First-principles data

Task: estimate the r²SCAN result for LiNbO3-type FeInO3 (R3c).
Answer: E(lowest collinear) − E(spin spiral) 0.0 meV per magnetic atom, fraction of the spin-twist energy cost canceled by competing exchange interactions 20 %, canting angle from collinear alignment of the spin spiral's closest spins that rotate relative to each other 0.00 deg and magnitude of the spin-spiral wave vector q 0 ° per nm

Q: What does r²SCAN give for β-MnO2 (P4_2/mnm)?
A: The E(lowest collinear) − E(spin spiral) is 2.7 meV per magnetic atom, the magnitude of the spin-spiral wave vector q is 318 ° per nm, the spin-spiral period length 2π/q is 11 Å and the canting angle from collinear alignment of the spin spiral's closest spins that rotate relative to each other is 89 deg.

Task: estimate the r²SCAN+rVV10 result for HgReCl6 (R-3).
Answer: E(lowest collinear) − E(spin spiral) 0.0 meV per magnetic atom, fraction of the spin-twist energy cost canceled by competing exchange interactions 85 %, canting angle from collinear alignment of the spin spiral's closest spins that rotate relative to each other 0.00 deg and magnitude of the spin-spiral wave vector q 0 ° per nm

Q: What does r²SCAN give for Ag4CdFe2SnO8 (C2/m)?
A: The E(lowest collinear) − E(spin spiral) is 0.0 meV per magnetic atom, the fraction of the spin-twist energy cost canceled by competing exchange interactions is 40 %, the canting angle from collinear alignment of the spin spiral's closest spins that rotate relative to each other is 0.00 deg and the magnitude of the spin-spiral wave vector q is 0 ° per nm.

Q: What does r²SCAN+U give for Cu3FeSc2Rh2O9 (P-6m2)?
A: The E(lowest collinear) − E(spin spiral) is 17.4 meV per magnetic atom, the magnitude of the spin-spiral wave vector q is 750 ° per nm, the spin-spiral period length 2π/q is 5 Å and the canting angle from collinear alignment of the spin spiral's closest spins that rotate relative to each other is 60 deg.

Task: estimate the r²SCAN+U+rVV10 result for CuFeSc2O5 (P-6m2).
Answer: E(lowest collinear) − E(spin spiral) 16.6 meV per magnetic atom, magnitude of the spin-spiral wave vector q 751 ° per nm, spin-spiral period length 2π/q 5 Å and canting angle from collinear alignment of the spin spiral's closest spins that rotate relative to each other 60 deg

Task: estimate the r²SCAN+U result for gillespite II (BaFeSi4O10).
Answer: E(lowest collinear) − E(spin spiral) 0.0 meV per magnetic atom, canting angle from collinear alignment of the spin spiral's closest spins that rotate relative to each other 0.00 deg and magnitude of the spin-spiral wave vector q 0 ° per nm

Q: What does r²SCAN+U+rVV10 give for Ba8MgCdSc2Ru2Mo2O24 (Pmm2)?
A: The E(lowest collinear) − E(spin spiral) is 1.3 meV per magnetic atom, the magnitude of the spin-spiral wave vector q is 152 ° per nm, the spin-spiral period length 2π/q is 24 Å and the canting angle from collinear alignment of the spin spiral's closest spins that rotate relative to each other is 87 deg.

Task: estimate the r²SCAN result for Gd2HfO5 (Cmcm).
Answer: E(lowest collinear) − E(spin spiral) 0.0 meV per magnetic atom, canting angle from collinear alignment of the spin spiral's closest spins that rotate relative to each other 0.00 deg and magnitude of the spin-spiral wave vector q 0 ° per nm

Q: What does r²SCAN+U give for Cu2Ge3O8 (C2/m)?
A: The E(lowest collinear) − E(spin spiral) is 0.0 meV per magnetic atom, the canting angle from collinear alignment of the spin spiral's closest spins that rotate relative to each other is 0.00 deg and the magnitude of the spin-spiral wave vector q is 0 ° per nm.

Q: What does r²SCAN+U give for Na3Cu3O4 (C2/m)?
A: The E(lowest collinear) − E(spin spiral) is 1.6 meV per magnetic atom, the spin-spiral period length 2π/q is 15 Å, the canting angle from collinear alignment of the spin spiral's closest spins that rotate relative to each other is 69 deg and the magnitude of the spin-spiral wave vector q is 238 ° per nm.

Task: estimate the r²SCAN+rVV10 result for FeNb3Se8 (P-3m1).
Answer: E(lowest collinear) − E(spin spiral) 0.0 meV per magnetic atom, magnitude of the spin-spiral wave vector q 0 ° per nm and canting angle from collinear alignment of the spin spiral's closest spins that rotate relative to each other 0.00 deg

Q: What does r²SCAN give for Li5Al2CrNb2O10 (R-3m)?
A: The E(lowest collinear) − E(spin spiral) is 1.2 meV per magnetic atom, the magnitude of the spin-spiral wave vector q is 419 ° per nm, the spin-spiral period length 2π/q is 9 Å and the canting angle from collinear alignment of the spin spiral's closest spins that rotate relative to each other is 60 deg.

Task: estimate the r²SCAN result for LuMnO3 (Pnma).
Answer: E(lowest collinear) − E(spin spiral) 0.3 meV per magnetic atom

Task: estimate the r²SCAN result for Mn6SiB2 (P-6).
Answer: E(lowest collinear) − E(spin spiral) 0.0 meV per magnetic atom, magnitude of the spin-spiral wave vector q 0 ° per nm, canting angle from collinear alignment of the spin spiral's closest spins that rotate relative to each other 0.00 deg and fraction of the spin-twist energy cost canceled by competing exchange interactions 20 %

Q: What does r²SCAN+U give for VO2 (P4/mnc)?
A: The E(lowest collinear) − E(spin spiral) is 0.0 meV per magnetic atom, the magnitude of the spin-spiral wave vector q is 0 ° per nm, the canting angle from collinear alignment of the spin spiral's closest spins that rotate relative to each other is 0.00 deg and the fraction of the spin-twist energy cost canceled by competing exchange interactions is 5 %.

Task: estimate the r²SCAN+U result for ScTiOsO6 (P321).
Answer: E(lowest collinear) − E(spin spiral) 0.0 meV per magnetic atom, fraction of the spin-twist energy cost canceled by competing exchange interactions 15 %, canting angle from collinear alignment of the spin spiral's closest spins that rotate relative to each other 0.00 deg and magnitude of the spin-spiral wave vector q 0 ° per nm

Q: What does r²SCAN give for CrRuP (Pnma)?
A: The E(lowest collinear) − E(spin spiral) is 0.0 meV per magnetic atom, the fraction of the spin-twist energy cost canceled by competing exchange interactions is 10 %, the canting angle from collinear alignment of the spin spiral's closest spins that rotate relative to each other is 0.00 deg and the magnitude of the spin-spiral wave vector q is 0 ° per nm.

Q: What does r²SCAN give for MnFeAl2 (Pmmm)?
A: The E(lowest collinear) − E(spin spiral) is 0.0 meV per magnetic atom, the magnitude of the spin-spiral wave vector q is 0 ° per nm, the canting angle from collinear alignment of the spin spiral's closest spins that rotate relative to each other is 0.00 deg and the fraction of the spin-twist energy cost canceled by competing exchange interactions is 55 %.

Q: What does r²SCAN+U give for Zn7FeGaO10 (R3m)?
A: The E(lowest collinear) − E(spin spiral) is 15.8 meV per magnetic atom, the magnitude of the spin-spiral wave vector q is 374 ° per nm, the spin-spiral period length 2π/q is 10 Å and the canting angle from collinear alignment of the spin spiral's closest spins that rotate relative to each other is 60 deg.

Q: What does r²SCAN+U give for Fe2AlMoO6 (R3)?
A: The E(lowest collinear) − E(spin spiral) is 3.4 meV per magnetic atom, the magnitude of the spin-spiral wave vector q is 150 ° per nm, the spin-spiral period length 2π/q is 24 Å and the canting angle from collinear alignment of the spin spiral's closest spins that rotate relative to each other is 77 deg.

Q: What does r²SCAN+U give for BaCo3(P2O7)2 (P21/c)?
A: The E(lowest collinear) − E(spin spiral) is 0.0 meV per magnetic atom, the canting angle from collinear alignment of the spin spiral's closest spins that rotate relative to each other is 0.00 deg and the magnitude of the spin-spiral wave vector q is 0 ° per nm.

Task: estimate the r²SCAN+U result for Na6Mn2GaO3F7 (P3m1).
Answer: E(lowest collinear) − E(spin spiral) 8.8 meV per magnetic atom, magnitude of the spin-spiral wave vector q 724 ° per nm, spin-spiral period length 2π/q 5 Å and canting angle from collinear alignment of the spin spiral's closest spins that rotate relative to each other 60 deg